DFT results

r²SCAN gives Nb6 Pt1 V1 (space group I4/mmm, no. 139) a density of states within about 0.2 eV of the Fermi level of 0.823 states/eV per atom.
PBEsol predicts that the (100) surface of CoPt5 (space group Cmmm) (7.7 Å film) has a density of states within about 0.2 eV of the Fermi level of 1.467 states/eV per atom, a spin polarisation near the Fermi level of -30.89 % and a largest spin moment on one atom of 2.138 μB.
r²SCAN gives Au1 Rh1 Sn2(11-20) surface (space group P-3m1, no. 164) (film 10.4 angstroms in thickness) a density of states within about 0.2 eV of the Fermi level of 0.458 states/eV per atom.
HSE06 gives the (101) surface of MgY3Ir2 (space group P4/mmm) (9.9 Å film) a density of states within about 0.2 eV of the Fermi level of 0.577 states/eV per atom.